DFT results

formula; case; theory; remark; result
two-layer heterojunction with InSe above and polar α-In2Se3 below; 1×1 on 1×1 supercell, polar layer strained to match, polarization pointing away from InSe, which sits on the sixfold-coordinated side; HSE06-D3(BJ) on r2SCAN+rVV10 geometries; not checked against measurements; electrostatic potential step ΔV (upper minus lower vacuum) -1.342 V
the reaction OH* → H* + O* on Al/Co-terminated CoAl(110); -; optB88-vdW//rev-vdW-DF2; not checked against measurements; ΔE of reaction with adsorbates at infinite separation -0.68 eV